First-principles data

GaN:Zn,Zr (12.5 and 12.5 cat%, respectively), layered hexagonal structure with the layers fixed flat (fully relaxed, single Ga₃₆Zn₆Zr₆N₄₈ SQS) was studied in LDA (remark: not checked against measurements), where its lattice constant a equals 3.342 angstrom and its unit-cell parameter c equals 4.679 angstrom.
RuSb in #62 ((101) surface orientation, [010] transport direction, no grain boundaries, purely diffuse surface scattering) was studied in r2SCAN + a Boltzmann size-effect model (remark: not checked against measurements; its bulk resistivity comes from a calculation that missed its lab check), where its line resistivity at 295 K (5 nm CD, aspect ratio 1) equals 47.2 uOhm cm, its line resistivity at 295 K (10 nm CD, aspect ratio 1) equals 41.1 uOhm cm and its line resistivity at 295 K (20 nm CD, aspect ratio 1) equals 38.2 uOhm cm.
Within harmonic transition-state theory on rev-vdW-DF2, the dissociation of adsorbed SiH₃N(C(CH₃)(NCH(CH₃)₂))(CH(CH₃)₂) into adsorbed iPr-amd and adsorbed SiH₃ on Ni/Si-terminated NiSi(111) (iPr-amd: N,N'-diisopropylacetamidinate) (remark: this method missed its lab check on barriers) is found to have a log10 of the forward rate constant in s⁻¹ at 200 °C of 5.2, a log10 of the forward rate constant in s⁻¹ at 300 °C of 6.5, a log10 of the forward rate constant in s⁻¹ at 400 °C of 7.4, a log10 k_b (s⁻¹ per site, unit coverages) at 300 °C of -6.8 and a log10 of the reactive sticking coefficient at 300 °C of -1.9.
the reaction Co(Me-amd)2(g) + 4 SiH2I2(g) → CoSi2(s) + 2 CH3NC(CH3)NCH2(g) + 2 SiI4(g) + 5 H2(g) (Me-amd: N,N'-dimethylacetamidinate) was studied in RPBE//rev-vdW-DF2 (remark: this method missed its lab check, putting depositions too far uphill), where its reaction energy (electronic) equals 0.33 eV, its reaction Gibbs energy at 200 °C with all gaseous species at partial pressures of 1 bar equals -1.92 eV, its reaction Gibbs energy at 300 °C with all gaseous species at partial pressures of 1 bar equals -2.30 eV and its reaction Gibbs energy at 400 °C with all gaseous species at partial pressures of 1 bar equals -2.69 eV.
Within r2SCAN with spin–orbit coupling + Boltzmann transport with a constant mean free path, LuCuSi in #194 (at the r2SCAN equilibrium geometry) (remark: the same calculation in r2SCAN missed its lab check; the mean Hall coefficient's sign depends on the scattering that is assumed) is found to have a low-field ordinary Hall constant at 295 K for a field applied along the a direction (positive if hole-like) of -1.57 ×10⁻¹⁰ m³/C, an ordinary weak-field Hall coefficient at 295 K with the field along the c axis (negative for electron-like carriers) of -4.97 ×10⁻¹⁰ m³/C and a low-field ordinary Hall constant at 295 K, averaged over field directions (positive if hole-like) of -2.70 ×10⁻¹⁰ m³/C.
P21/c ZrO₂ with 6.25% of the cations replaced by Gd, charge-balanced by O vacancies at 1.56% site concentration (fully relaxed, single Zr₃₀Gd₂O₆₃ SQS) was studied in r2SCAN+rVV10 (remark: not checked against measurements), where its energy relative to the polar orthorhombic Pca2_1 phase equals -22.0 meV per formula unit.
wurtzite AlN doped with 33.3% Sc on the cation sites ((0001) thin film under -1% biaxial strain, one quasirandom Al₃₂Sc₁₆N₄₈ supercell) was studied in r2SCAN+rVV10, where its effective coordination number (ECN) of Al equals 4.0, its average bond length of Al equals 1.900 angstrom, its effective coordination number (ECN) of Sc equals 4.0, its average bond length of Sc equals 2.065 angstrom, its effective coordination number (ECN) of N equals 3.8 and its average bond length of N equals 1.938 angstrom.
Within rev-vdW-DF2, the reaction 5 Nb(CH3)3Cl2(g) + 3/2 Si2Cl6(g) + 17 H2(g) → Nb5Si3(s) + 15 CH4(g) + 19 HCl(g) (remark: this method missed its lab check, putting depositions too far uphill) is found to have a reaction energy (electronic) of -5.18 eV, a reaction Gibbs energy at 200 °C with all gaseous species at partial pressures of 1 bar of -9.79 eV, a reaction Gibbs energy at 300 °C with all gaseous species at partial pressures of 1 bar of -10.99 eV and a reaction Gibbs energy at 400 °C with all gaseous species at partial pressures of 1 bar of -12.12 eV.
gaseous SOF⁻ (singlet, anion of: fluorooxosulfur) was studied in ωB97X-D3(BJ), where its S–O distance equals 1.520 angstrom, its S–F distance equals 1.736 angstrom and its fluorine–sulfur–oxygen angle equals 106 deg.
The reaction [C2H5O]* + Ru(tmm)(CO)3 → [C2H5O]Ru(tmm)(CO)2* + CO (Ru(tmm)(CO)3 = tricarbonyl(trimethylenemethane)ruthenium) at a full inhibitor layer of ethanol (bound by EtOH → C2H5O* + ½ H2; 5.7 per nm²), less one molecule per cell, on clean Ru(0001) surface (surface cell area 1.57 nm², p = 10 Pa) was studied in transition-state theory on optB88-vdW//r2SCAN+rVV10 (remark: not checked against measurements; from a constrained structure, not a true saddle; the top may be a constrained point on the way into the layer; with estimated vibrations), where its log10 of the net rate per site in s⁻¹ at 150 °C, ignoring competing reactions equals -2.1, its log10 of the net rate per site in s⁻¹ at 250 °C, ignoring competing reactions equals -2.0 and its log10 of the net rate per site in s⁻¹ at 350 °C, ignoring competing reactions equals -1.9.
Within PBEsol ΔSCF on HSE06 geometries, an N atom (bonded to 3 Si at 1.73 to 1.78 Å; 6.6 Å into the amorphous Si3N4 from the interface) in a stack of SiO2 on Si3N4 (model 2) (remark: atoms' shifts narrowly missed their lab check; one small model of the interface) is found to have a N 1s XPS peak shift towards higher binding energy from the average position inside the amorphous Si₃N₄ of -0.27 eV, an initial-state N 1s CLS (vs. a-Si₃N₄ interior average) of -0.26 eV and a final-state contribution to the N 1s core-level shift relative to the mean line inside the amorphous Si₃N₄ of -0.01 eV.
Within r2SCAN+rVV10, a vacuum-separated ZrO₂ (101) slab containing 12 cation planes and constructed from the non-centrosymmetric orthorhombic structure (space group Pca2_1) (polar along c, each face carrying 3 H₂O per 37 Å² cell, with 1 H⁺ fewer on the positive face and 1 more on the negative face) (remark: not checked against measurements) is found to have an effective co-ordination number of cation layer 1, counting inwards from the face with positive bound polarisation charge of 6.0, an effective co-ordination number of cation layer 2, counting inwards from the face with positive bound polarisation charge of 7.0, an effective co-ordination number of cation layer 3, counting inwards from the face with positive bound polarisation charge of 6.8, an effective co-ordination number of cation layer 4, counting inwards from the face with positive bound polarisation charge of 6.8, an effective co-ordination number of cation layer 5, counting inwards from the face with positive bound polarisation charge of 6.8 and an effective co-ordination number of cation layer 6, counting inwards from the face with positive bound polarisation charge of 6.8.